supported Re_6 cluster on bare θ-TaN(0001), Ta-terminated, lowest form found, unreacted with the surface | PBEsol (remark: the same calculation in r2SCAN+rVV10 missed its lab check; a larger cell may hold a lower, longer shape) | −E_form per atom of the adsorbed cluster, relative to isolated adatoms (positive = stable) 0.28 eV | binding energy of one atom to the rest of the adsorbed cluster, relative to an isolated adatom (positive if bound) 0.45 eV | formation energy per metal atom (reference: bulk metal) 0.88 eV | Eb/n relative to isolated gas-phase atoms (positive = bound) 7.90 eV | dissociation energy into adsorbed 4-atom and 2-atom clusters 0.77 eV | dissociation energy into adsorbed 3-atom and 3-atom clusters 1.19 eV
a 4-atom Rh cluster on α-cristobalite SiO2(101) with 4.9 single silanols per nm², lowest form found, unreacted with the surface | rev-vdW-DF2 (remark: the same calculation in r2SCAN+rVV10 missed its lab check; may include a change of the surface itself; the intact adatom is only metastable; rests on an intact structure that is metastable against reacting with the surface) | −E_form per atom of the adsorbed cluster, relative to isolated adatoms (positive = stable) 1.74 eV | binding energy of one atom to the rest of the adsorbed cluster, relative to an isolated adatom (positive if bound) 2.79 eV